Computed values

vdW-DF3-opt1 gives Ir4Se3SF4 (R3m, no. 160) a formation energy of -0.77 eV/atom. PET-MAD-S 1.6+D3(BJ) (machine-learned potential) gives CdSiN2 (I-42d, no. 122) ((001) biaxial strain, ε = +1.2%) a lowest optical phonon at the zone centre (negative if imaginary) of 126.3 cm⁻¹.